Calculated properties

When Ca on Ga's site next to Mg on Ga's site in wurtzite GaN in P63mc (charge -1, spin 1/2, about Cs symmetry, nucleus: Ga with 4 N at 1.93 to 1.95 Å, 4.65 Å from the atom with the most spin, mean of 2 alike) is calculated with PBEsol on HSE06 geometries, the ⁶⁹Ga quadrupolar coupling constant C<sub>Q</sub> is -2.79 MHz and the N↑ − N↓ in the atom's Voronoi cell is 0.003 electrons. We ran DFT-r2SCAN on interstitial Li at the core of the 30° Shockley partial dislocation with C core atoms in SiC in #216 (Burgers vector 1/6⟨112⟩, line along ⟨110⟩, glide plane (111), core structure: glide set, with its core atoms paired along the line, one defect per 12.3 Å of line) (remark: this method missed its lab check in Si) and found that its binding energy to the dislocation (positive = attractive) at a Fermi level 0.49 eV above the VBM is 0.51 eV and its binding energy to the dislocation (positive = attractive) at a Fermi level 1.72 eV above the VBM is 1.74 eV. When the boron-vacancy pair (BSi–VO) in hafnon (HfSiO<sub>4</sub>) (charge 0, spin 1/2, about Cs symmetry, nucleus: Si with 4 O at 1.62 to 1.63 Å, 3.6 Å from the atom with the most spin) is calculated with DFT-HSE06, the N↑ − N↓ in the atom's Voronoi cell is 0.003 electrons, the PAW-sphere s spin population of the atom is 0.001 electrons and the integrated p spin density inside the atomic PAW sphere is 0.002 electrons. When Si replacing Ti at the N-terminated TiN(111)/C54 TiSi<sub>2</sub>(001) coincidence interface (1 antisite/1.38 nm², supercell matching 7:19 surface cells, rotation θ = 4.2°, ε(TiN) = -3.1%, -3.6%, with a < b < c) is calculated with RPBE (remark: the same calculation in r2SCAN missed its lab check; an idealized interface, with no sites tried inside the TiN; may depend strongly on the coverage; the fracture surfaces are metastable; the host has moments that may be an artifact; the conductor would break within itself first), the antisite-induced change in W<sub>sep</sub> per atom, Rice–Wang thermodynamic model, antisite on the TiN fracture surface (negative if embrittling) is -3.29 eV. When Be on In's site next to Mg on In's site in zinc-blende InP in F-43m (charge 0, Cs symmetry, local vibrational mode: the 8th highest of 11 found about its light atoms, in a phonon gap) is calculated with DFT-r2SCAN (remark: the defect has a further local mode, which wasn't calculated; further local modes may be missing), the kinetic energy fraction of the mode localized on the larger contributor of the 2 P neighbors at 2.19 Å from the defect Be is 0.27, the squared amplitude of the normalised mass-weighted eigenvector on a P atom 2.19 Å from the defect Be, smaller of 2 such values is 0.23, the proportion of the vibrational mode's kinetic energy localised on the beryllium of the defect is 0.12, the squared amplitude of the normalized mass-weighted eigenvector on a P atom 2.21 Å from the defect Be is 0.04 and the squared amplitude of the normalized mass-weighted eigenvector on a P atom 2.24 Å from the defect Be is 0.04. We ran r2SCAN on r2SCAN+rVV10 geometries on an I atom (bonded to Ga of the surface) of reacted SiH2I2 (split into H2ISi (on As) and I (on Ga)) on bare GaAs (110) substrate (at a coverage of 0.74/nm²) (remark: other products may be lower) and found that its Bader charge on I in the ground state is -0.46 e, its net Bader charge of the core-ionized iodine atom, core-hole charge included is 0.14 e and its change in adsorbate Bader electron population from the ground state to the core-hole state (overestimates electron transfer) is 0.35. We ran DFT-HSE06 on the silicon-vacancy pair (SiHf–VO) in polar orthorhombic HfO<sub>2</sub> in #29 (charge +1, spin 1/2, on the O site with 4 Hf at a mean 2.18 Å, about C1 symmetry, nucleus: O with 3 Hf at 2.04 to 2.14 Å, 5.08 Å from the atom with the most spin) (remark: the electron may be partly the host's own) and found that its integrated p spin density inside the atomic PAW sphere is 0.007 electrons. When a ruthenium dopant on a tantalum site (RuTa) in Ta<sub>4</sub>N<sub>3</sub> (tantalum nitride) in #139 (ordered-vacancy NaCl-type structure, most stable of the symmetry-inequivalent sites) is calculated with DFT-r2SCAN (remark: not checked against measurements; the ideal crystal is unstable in this method), the Ru impurity formation energy, referenced to bulk Ru and bulk Ta is 2.28 eV.